Formula, Space group, Method, Remark, ε(0), experiment
Ga3AlAu4Zr4, P-43m, DFT (PBEsol), doubtful, 25.3, -
LuYLa2O4Te2, Amm2, DFT (PBEsol), -, 22.6, -
Zn2SiO4-I, -, DFT (PBEsol), -, 7.3, "static permittivity = 6.6 (willemite, ceramic, at microwave frequency)"
Ga3Al3P5As, P1, DFT (PBEsol), -, 11.9, -